First-principles data

Task: estimate the r²SCAN+D3(BJ)-ATM result for ScKSnS<sub>4</sub> in No. 74.
Answer: average electron effective mass 0.29 mₑ

Task: estimate the PET-OMAD-S (machine-learned potential) result for LiGaSnSe<sub>4</sub> in No. 39.
Answer: formation energy from the elements -0.6 eV/atom

Task: estimate the MS2 result for CdHg<sub>3</sub>S<sub>2</sub>Te<sub>2</sub> in No. 160 (remark: doubtful: it includes the strain energy of another functional's geometry).
Answer: formation energy from the elements -0.2 eV/atom

Q: What does r²SCAN give for CoSnH6 in R-3?
A: The theoretical density is 4.665 g/cm³, the mean nearest-neighbour distance is 1.597 Å, the a-axis length is 4.405 Å, the c-axis length is 11.67 Å and the average H-site bond length (2 nearest neighbors) is 1.736 Å.

Q: What does vdW-DF give for ordered Cd<sub>0.75</sub>Zn<sub>0.25</sub>Te in No. 12?
A: The average DOS within approximately ±0.2 eV of the Fermi level is 0.229 states/eV per atom.

Task: estimate the PBEsol+SOC result for Au<sub>3</sub>Mg<sub>4</sub> in No. 139 ((110) in-plane biaxial strain of +3.6%).
Answer: average DOS within approximately ±0.2 eV of the Fermi level 0.331 states/eV per atom

Q: What does LDA give for ZrFe<sub>5</sub>B<sub>2</sub> in No. 71 (ferromagnetically ordered)?
A: The atomic volume is 10 Å^3/atom.

Task: estimate the r²SCANh result for Hf2ZrSnS8 in P1 (at 0.5 GPa).
Answer: calculated band gap E<sub>g</sub> 1.5 eV

Task: estimate the HSE06 result for Sc<sub>4</sub>P<sub>2</sub>SbAsO<sub>16</sub> in No. 71 (+2.4% [010] uniaxial strain).
Answer: E<sub>onset</sub> (α = 10 μm⁻¹) 6.113 eV, reflectance R at λ = 589 nm 10.72 %, real part of the complex refractive index at 589 nm 1.974, Im(ñ) at 589 nm 0.000, real part of the complex refractive index at 193 nm 2.594 and Im(ñ) at 193 nm 0.294

Task: estimate the r²SCAN+rVV10 result for PdPtGe<sub>2</sub>S<sub>6</sub> in No. 8.
Answer: directionally averaged hole effective mass (harmonic mean) 1.365 mₑ

Task: estimate the r²SCAN result for Sn<sub>5</sub>C<sub>4</sub>O in No. 71 ((001) in-plane biaxial strain of +3%).
Answer: a-axis length 3.525 Å, unit-cell edge length b 4.848 Å, c-axis length 16.97 Å, theoretical density 7.534 g/cm³, mean nearest-neighbour distance 2.381 Å and minimum first-shell coordination distance d<sub>min</sub> of C 2.350 Å

Task: estimate the PBEsol result for Ag<sub>2</sub>Al<sub>2</sub>STe<sub>3</sub> in No. 7 (ordered P1 structure with 42% unlike-atom pairs).
Answer: directionally averaged hole effective mass (harmonic mean) 0.268 mₑ and total energy with respect to the C2-ordered phase 7.909 meV atom⁻¹